{"compound": "rhombohedral MgSn₂Pb₂S₅", "space_group": "R3m, no. 160", "method": "MACE-MPA-0 (machine-learned potential)", "elastic constant C44 [GPa]": 36.06, "Poisson's ratio (Voigt–Reuss–Hill average)": 0.316, "aggregate compressional wave velocity VP [km s⁻¹]": 3.872, "vt (polycrystal) [km s⁻¹]": 2.007, "θD from the mean sound velocity [K]": 230.3}
{"compound": "trigonal Nb₂Ta₃CN₄", "space_group": "P3m1, no. 156", "method": "PET-OMat-S (machine-learned potential)", "VRH shear modulus G [GPa]": 202.3, "isotropic Young's modulus in the Voigt–Reuss–Hill (VRH) scheme [GPa]": 501.5, "elastic constant C11 [GPa]": 578.3, "elastic constant C12 [GPa]": 174.6, "elastic constant C13 [GPa]": 165.1, "elastic constant C33 [GPa]": 735.8}
{"compound": "2H-niobium(IV) sulfide", "space_group": "P6₃/mmc, no. 194", "system": "-0.75% uniaxial strain along [1-100]", "method": "r2SCAN+D3(BJ)", "electronic DOS in a window of about ±0.2 eV centered on the Fermi energy [states/eV per atom]": 0.872, "total energy per atom referenced to zero strain [meV/atom]": 0.586, "uniaxial normal stress (compression negative) [GPa]": -1.231}
{"compound": "rhombohedral OsNa₂Cl₆", "space_group": "R3̄, no. 148", "system": "-1.5% biaxial strain in the (0001) plane", "method": "r2SCAN+rVV10", "c-axis length [Å]": 16.62, "volumetric mass density [g/cm3]": 3.597, "mean nearest-neighbour (NN) spacing [Å]": 2.429, "shortest Os–X distance (X in the first shell) [Å]": 2.342, "first-shell Os bond distance (max.) [Å]": 2.342, "strain along the (0001) plane normal [%]": 1.202}
{"compound": "rhombohedral GaAl₆P₄As₃", "space_group": "R3m, no. 160", "system": "+0.8% biaxial strain in the (0001) plane", "method": "HSE06 hybrid DFT", "calculated energy gap [eV]": 1.86}
{"compound": "americium(III) oxychloride (AmOCl)", "system": "freestanding sheet", "method": "rev-vdW-DF2+U+SOC", "EA [eV]": 4.11}
{"compound": "HfTiCl6", "space_group": "Fm-3m", "method": "PBEsol+SOC", "electronic DOS in a window of about ±0.2 eV centered on the Fermi energy [states/eV per atom]": 0.592, "maximum local spin moment [μB]": 1.411, "largest absolute orbital contribution to an atom's magnetic moment [μB]": 0.073}
{"compound": "Ti3Co3RuAl", "space_group": "C2221", "method": "r2SCAN meta-GGA", "electronic DOS in a window of about ±0.4 eV centered on the Fermi energy [states/eV per atom]": 0.398, "spin polarisation near the Fermi level [%]": 79.50, "maximum local spin moment [μB]": 1.214}
{"compound": "tetragonal Al₅NiCu₄", "space_group": "P4/mmm, no. 123", "method": "DFT (PBEsol)", "lowest ω_opt(Γ) (< 0 if imaginary) [1/cm]": 82.95}
{"compound": "BaNbP2O8", "space_group": "P-3m1", "system": "+1.12% shear strain between [0001] and [1-100]", "method": "r2SCAN meta-GGA", "remark": "doubtful: a missing or small moment may come from starting with too little spin, or none", "calculated energy gap [eV]": 0.00}
{"compound": "PbCd6S3Se4", "space_group": "R3m", "method": "vdW-DF", "remark": "doubtful", "electronic DOS in a window of about ±0.4 eV centered on the Fermi energy [states/eV per atom]": 0.177}
{"compound": "triclinic GaAlZn₂Ag₂S₆", "space_group": "P1, no. 1", "method": "HSE06 hybrid DFT", "atomic volume [Å^3/atom]": 21.1}